Simulation summary

Q: What does rev-vdW-DF2//r2SCAN+rVV10 give for the reaction O-H* + ZrCl4 → O-ZrCl3* + HCl (first ligand exchange) on 2×1-reconstructed silicon (100) surface with each dimer capped by one OH and one H, every OH at the same end along the row (simulation box cross-sectional area: 1.18 nm2) (remark: not checked against measurements)?
A: The initial-state adsorption energy ΔE_ads (negative if energetically favourable) is -1.13 eV, the reaction energy from separated reactants to separated products is -0.48 eV, the reaction energy ΔE from non-interacting reactants to adsorbed products, desorption not included is -0.65 eV and the energy cost of releasing the product molecule from the surface into the gas phase is 0.17 eV.

Task: estimate the rev-vdW-DF2//r2SCAN+rVV10 result for the ligand transfer F* + SiCl(CH3)3 → Cl* + SiF(CH3)3, which hands Cl to a top Si atom (originally bonded to 3 O and 1 F) on α-cristobalite SiO2(101) with an F coverage of 4.9 nm⁻² (periodic surface cell, 1.63 nm² in area) (remark: not checked against measurements).
Answer: initial-state adsorption energy E_ads (negative values indicate binding) -0.37 eV, reaction energy from the separated reactants to the separated products 0.12 eV, final-state energy before desorption, relative to the separated reactants -0.14 eV and reaction energy of the product desorption step 0.27 eV